Formula & System & Method & Remark & Vertical -1-to--2 level measured from the valence band maximum of 4H-SiC [eV] & Relaxation energy after the vertical transition from charge -1 to -2 [eV] & Vertical -2-to--1 level measured from the valence band maximum of 4H-SiC [eV] & Relaxation energy after the vertical transition from charge -2 to -1 [eV] & Mass-weighted displacement ΔQ between charge states -1 and -2 [amu^½ Å] \\
\hline
vacant Si site near the interface of SiO2 on 4H-SiC(1-100) & 5.6 Å into the 4H-SiC from interface 2, at a site bonded to 4 C & DFT-HSE06 & one site in one model; this method missed its lab check & 2.85 & 0.37 & 2.12 & 0.36 & 1.0 \\